When orthorhombic TaW₄TcS₁₂ (space group Pmmn) is calculated with r2SCAN with independent particles and HSE06's gap, at long wavelengths, the long-wavelength birefringence in the independent-particle approximation is 0.645 and the n(0) (IPA) is 3.45.
When Be4Si11H21 (space group P-1) is calculated with r2SCAN with independent particles and HSE06's gap, at long wavelengths, the long-wavelength birefringence in the independent-particle approximation is 0.386 and the n(0) (IPA) is 2.02.
When monoclinic Sn₂₃O₄₄ (space group C2/m) is calculated with r2SCAN with independent particles and G0W0's gap, at long wavelengths, the long-wavelength birefringence in the independent-particle approximation is 0.115 and the n(0) (IPA) is 1.97.
When orthorhombic V₂WO₆ (space group Pbcn) is calculated with r2SCAN+U with independent particles and r2SCAN+U's gap, at long wavelengths, the long-wavelength birefringence in the independent-particle approximation is 0.220 and the n(0) (IPA) is 2.86.
When In2PTe (space group P-3m1) is calculated with r2SCAN+rVV10 with independent particles and HSE06's gap, at long wavelengths, the long-wavelength birefringence in the independent-particle approximation is 0.227 and the n(0) (IPA) is 3.07.
When hexagonal LiVS₂ (space group P6₃/mmc) is calculated with r2SCAN+rVV10 with independent particles and HSE06's gap, at long wavelengths, the long-wavelength birefringence in the independent-particle approximation is 0.959 and the n(0) (IPA) is 3.38.
When trigonal In₂SnSe₃ (space group P3m1) is calculated with r2SCAN+rVV10 with independent particles and HSE06's gap, at long wavelengths, the long-wavelength birefringence in the independent-particle approximation is 0.256 and the n(0) (IPA) is 2.97.
When orthorhombic TiO₂ (space group Pbcn) is calculated with r2SCAN with independent particles and HSE06's gap, at long wavelengths, the long-wavelength birefringence in the independent-particle approximation is 0.094 and the n(0) (IPA) is 2.43. Experiment gives TiO2 (phase not stated) a refractive index of 2.586. Experiment gives TiO2 (rutile, P42/mnm) a size of the birefringence of 0.287 (at 589 nm).
When triclinic Y₄Si₃H₄Br₄F₁₀ (space group P1̄) is calculated with r2SCAN with independent particles and HSE06's gap, at long wavelengths, the long-wavelength birefringence in the independent-particle approximation is 0.241 and the n(0) (IPA) is 1.80.
We ran r2SCAN+U with independent particles and r2SCAN+U's gap, at long wavelengths on orthorhombic LuCuO₃ (space group Pbcm) and found that its long-wavelength birefringence in the independent-particle approximation is 0.593 and its n(0) (IPA) is 2.81.
We ran r2SCAN with independent particles and HSE06's gap, at long wavelengths on cubic FrH (space group Pm3̄m) and found that its long-wavelength birefringence in the independent-particle approximation is 0.000 and its n(0) (IPA) is 1.87.
When orthorhombic K₂NiTe₂ (space group Immm) is calculated with r2SCAN+rVV10 with independent particles and HSE06's gap, at long wavelengths, the long-wavelength birefringence in the independent-particle approximation is 0.740 and the n(0) (IPA) is 2.42.